When La2Ir3PdGe4 (space group P-4m2, #115) is calculated with r2SCAN, the stiffness matrix element C11 is 209 GPa, the stiffness matrix element C12 is 95.9 GPa, the stiffness matrix element C13 is 132 GPa, the stiffness matrix element C33 is 209 GPa, the stiffness matrix element C44 is 60.3 GPa and the stiffness matrix element C66 is 9.1 GPa.
When EuAl2O(BO3)2 (space group R32, #155) is calculated with r2SCAN, the hull distance is 27 meV atom⁻¹, the E_coh is 6.50 eV per atom and the ρ is 3.38 g/cm³.